DFT results

Calculations on N migration by the interstitial mechanism in Zr (P63/mmc) (in the slowest direction, nearly isotropic) with r²SCAN+rVV10 + harmonic transition-state theory on rescaled r²SCAN geometries and vibrations (remark: the same calculation in r2SCAN missed its lab check on diffusivities) yield a log10 of the diffusivity in m²/s (100 °C) of -39.8, a log10 of the diffusivity in m²/s (400 °C) of -24.7, a log10 of the diffusivity in m²/s (800 °C) of -17.7, an activation energy of diffusion (Arrhenius slope at 400 °C) of 2.50 eV and a log10 of the diffusion prefactor D0 in m²/s (400 °C) of -6.0. Calculations on Ar_i migration in CuAl2 (I4/mcm) (along the slowest direction, in the (001) plane) with r²SCAN+rVV10 + harmonic transition-state theory on rescaled r²SCAN geometries and vibrations (remark: not checked against measurements; the small cell strains the interstitial, raising its energy; the small cell strains the saddle, raising its energy; one saddle of the network is mostly a move of host atoms, with an assumed prefactor; most of the impurity would be trapped at vacancies, so a measured diffusivity would be lower) yield a log10 of the diffusivity in m²/s (100 °C) of -32.9, a log10 of the diffusivity in m²/s (400 °C) of -21.2, a log10 of the diffusivity in m²/s (800 °C) of -15.8, an activation energy of diffusion (Arrhenius slope at 400 °C) of 1.95 eV and a log10 of the diffusion prefactor D0 in m²/s (400 °C) of -6.6.